PET-MAD-S 1.6 (machine-learned potential) run on rhombohedral HgSiCSe (R3m), sheet, 1-layer slab (remark: doubtful: it includes the strain energy of another functional's geometry) finished: ΔH_f = 0.73 eV atom⁻¹
SCAN run on CaCu5-type LaCu5 (remark: doubtful: it includes the strain energy of another functional's geometry) finished: ΔH_f = -0.16 eV atom⁻¹; vs expt.: formation enthalpy -75.7 kJ/mol (298 K)